Calculated properties

Compound, Functional, Distance to the nearest Pt atom (at the easiest hop's saddle) [Å], Height above the clean surface's outermost atom (at the easiest hop's saddle) [Å], Bader charge (at the easiest hop's saddle) [e], Magnitude of its Hirshfeld spin moment (at the easiest hop's saddle) [μB]
a single Hf adatom on Pt(100), r2SCAN+rVV10, 2.35, 1.75, 1.60, 0.00